First-principles data

Compound & Theory & Remark & Result \\
\hline
amorphous 77.5SiO$_2$·15.6La$_2$O$_3$·6.9ZnO & r2SCAN+rVV10 & a learned potential made the glass & density (d) 3.661 g/cm3; Young's modulus E 66.1 GPa; average cation coordination 4.80; mean nearest-neighbour bond distance 1.996 Å; formation energy E$_f$ -3.14 eV/atom \\
amorphous Al$_{0.56}$Hf$_{0.22}$Zr$_{0.22}$O$_{1.451}$N$_{0.179}$ & r2SCAN with HSE06's shift & a learned potential made the glass & theoretical E$_g$ (Tauc) 4.53 eV; n (λ = 633 nm) 1.982 \\
amorphous 62.6Al$_2$O$_3$·29.3SiO$_2$·8.1ZrO$_2$ & r2SCAN with HSE06's shift & a learned potential made the glass & theoretical E$_g$ (Tauc) 5.57 eV; n (λ = 633 nm) 1.691 \\
amorphous 48.9SnO$_2$·40ZnO·11.1In$_2$O$_3$ & r2SCAN+rVV10 & a learned potential made the glass & density (d) 6.337 g/cm3; Young's modulus E 114 GPa; average cation coordination 5.24; mean nearest-neighbour bond distance 2.070 Å; formation energy E$_f$ -1.71 eV/atom \\
amorphous Ge$_{38}$Te$_{24}$S$_{38}$ & r2SCAN & a learned potential made the glass & dielectric constant κ (static) 12.3 \\
amorphous 59.5Al$_2$O$_3$·20.7La$_2$O$_3$·19.8SiO$_2$ & r2SCAN & a learned potential made the glass & theoretical bandgap with tail states 4.13 eV \\
amorphous 42.9La$_2$O$_3$·44.3ZrO$_2$·12.9SiO$_2$ & r2SCAN+rVV10 & a learned potential made the glass & density (d) 5.725 g/cm3; Young's modulus E 88.9 GPa; average cation coordination 6.38; mean nearest-neighbour bond distance 2.330 Å; formation energy E$_f$ -3.66 eV/atom \\
amorphous As23Sb23Se54 & r2SCAN with HSE06's shift & a learned potential made the glass; this method failed a lab check: Tauc gap, between like materials & theoretical E$_g$ (Tauc) 1.34 eV \\
amorphous 42.7Ta$_2$O$_5$·28.2Al$_2$O$_3$·29.1BaO & r2SCAN+rVV10 & a learned potential made the glass & density (d) 6.211 g/cm3; Young's modulus E 84.0 GPa; average cation coordination 5.72; mean nearest-neighbour bond distance 2.142 Å; formation energy E$_f$ -3.17 eV/atom \\
amorphous Ge$_{22}$Si$_{44}$S$_{34}$ & r2SCAN with HSE06's shift & a learned potential made the glass; this method failed a lab check: Tauc gap, between like materials & theoretical E$_g$ (Tauc) 1.37 eV \\
amorphous 57.3Al$_2$O$_3$·29.1HfO$_2$·13.7La$_2$O$_3$ & r2SCAN & a learned potential made the glass & dielectric constant κ (static) 13.7 \\
amorphous Si$_{70}$N$_{24}$O$_6$ (2.441 g/cc) & r2SCAN with HSE06's shift & a learned potential made the glass; this method failed a lab check: refractive index & n (λ = 633 nm) 3.232 \\
amorphous 68.1Nb$_2$O$_5$·31.9HfO$_2$ & r2SCAN+rVV10 & a learned potential made the glass & average cation coordination 5.75; mean nearest-neighbour bond distance 1.990 Å; formation energy E$_f$ -2.99 eV/atom \\
amorphous 45.7La$_2$O$_3$·42.5ZrO$_2$·11.8Al$_2$O$_3$ & r2SCAN with HSE06's shift & a learned potential made the glass & theoretical E$_g$ (Tauc) 5.29 eV; n (λ = 633 nm) 2.063 \\
amorphous 54.8SiO$_2$·37.6BaO·7.5B$_2$O$_3$ & r2SCAN+rVV10 & a learned potential made the glass & density (d) 3.701 g/cm3; Young's modulus E 49.6 GPa; average cation coordination 5.12; mean nearest-neighbour bond distance 2.218 Å; formation energy E$_f$ -3.07 eV/atom \\
amorphous Sn$_{11}$Ge$_{50}$S$_{39}$ & r2SCAN+rVV10 & a learned potential made the glass & density (d) 4.304 g/cm3; Young's modulus E 45.5 GPa; mean coordination number 3.19; mean nearest-neighbour bond distance 2.455 Å; formation energy E$_f$ -0.140 eV/atom \\
amorphous 78.6Ta$_2$O$_5$·21.4ZrO$_2$ & r2SCAN with HSE06's shift & a learned potential made the glass & theoretical E$_g$ (Tauc) 4.66 eV; n (λ = 633 nm) 2.121 \\
amorphous Si52Al25La23 oxynitride with 10% N & a learned potential & - & mass per unit volume 3.559 g/cm3; atomic number density 71.91 atoms/nm³; mean coordination of the cations 4.756 \\
amorphous Si$_{63}$C$_{29}$N$_8$ (2.592 g/cc) & r2SCAN & a learned potential made the glass & dielectric constant κ (static) 15.6 \\
a-Si₀.₈₇Mg₀.₁₃O₁.₂N₀.₄₄ & r2SCAN with HSE06's shift & a learned potential made the glass & theoretical E$_g$ (Tauc) 5.63 eV; n (λ = 633 nm) 1.653 \\
amorphous Si70B23Ca7 oxynitride with 19% N & r2SCAN+rVV10 & a learned potential made the glass & density (d) 2.373 g/cm3; Young's modulus E 77.2 GPa; average cation coordination 3.87; mean nearest-neighbour bond distance 1.682 Å; formation energy E$_f$ -2.50 eV/atom \\
amorphous 40.8Ta$_2$O$_5$·59.2HfO$_2$ & r2SCAN & a learned potential made the glass & dielectric constant κ (static) 17.2 \\
amorphous Hf43Al37Zr20 oxide & r2SCAN+rVV10 & a learned potential made the glass & density (d) 6.644 g/cm3; Young's modulus E 150 GPa; average cation coordination 5.80; mean nearest-neighbour bond distance 2.024 Å; formation energy E$_f$ -3.53 eV/atom \\
amorphous Ta67Nb17La16 oxide & r2SCAN+rVV10 & a learned potential made the glass & density (d) 6.927 g/cm3; Young's modulus E 83.6 GPa; average cation coordination 5.98; mean nearest-neighbour bond distance 2.076 Å; formation energy E$_f$ -3.13 eV/atom \\
amorphous Si$_{0.92}$Mg$_{0.08}$O$_{0.678}$N$_{0.828}$ & r2SCAN+rVV10 & a learned potential made the glass & density (d) 2.862 g/cm3; Young's modulus E 174 GPa; average cation coordination 4.08; mean nearest-neighbour bond distance 1.742 Å; formation energy E$_f$ -1.83 eV/atom \\
amorphous Zr$_{63}$Cu$_5$Si$_{22}$N$_{10}$ & r2SCAN & a learned potential made the glass & density (d) 6.050 g/cm3; mean coordination number 11.3; mean nearest-neighbour bond distance 2.977 Å; formation energy E$_f$ -0.665 eV/atom \\
amorphous Zr79Hf21 oxide & r2SCAN & a learned potential made the glass & dielectric constant κ (static) 23.1 \\
amorphous Ge$_{40}$As$_{24}$Se$_{36}$ & r2SCAN with HSE06's shift & a learned potential made the glass & n (λ = 1550 nm) 3.672 \\
amorphous Fe65B28Ni7 & r2SCAN & a learned potential made the glass & density (d) 7.292 g/cm3; mean coordination number 12.0; mean nearest-neighbour bond distance 2.416 Å; formation energy E$_f$ -0.0241 eV/atom \\
amorphous 60.2SiO$_2$·20.5La$_2$O$_3$·19.3TiO$_2$ & r2SCAN+rVV10 & a learned potential made the glass & density (d) 4.164 g/cm3; Young's modulus E 73.5 GPa; average cation coordination 5.36; mean nearest-neighbour bond distance 2.088 Å; formation energy E$_f$ -3.32 eV/atom \\
amorphous Ge32Te35S33 & r2SCAN+rVV10 & a learned potential made the glass & density (d) 4.287 g/cm3; Young's modulus E 21.3 GPa; mean coordination number 2.69; mean nearest-neighbour bond distance 2.454 Å; formation energy E$_f$ -0.102 eV/atom \\
amorphous 60.1HfO$_2$·15.3Ta$_2$O$_5$·17.2TiO$_2$·7.4Nb$_2$O$_5$ & r2SCAN with HSE06's shift & a learned potential made the glass & theoretical E$_g$ (Tauc) 4.41 eV; n (λ = 633 nm) 2.143 \\